Calculated properties

Compound	System	Method	Remark	Solution energy (taking up monoclinic HfO2 and NH3 and giving off hexagonal La2O3 and H2O) [eV per Hf]	Absolute value of the change in the vacuum potential jump on dopant incorporation [eV]
unsupported (0001)-oriented slab of 6 cation layers from the P-3m1 hexagonal polymorph of La2O3	indexed on a 3.9 × 3.9 × 6.1 Å cell, 2×2 cell, bare, doped with 1 Hf for La and 1 N for O per 53 Å² cell, dopants in the middle layers	LDA on r2SCAN+rVV10 geometries	not checked against measurements	3.777	0.31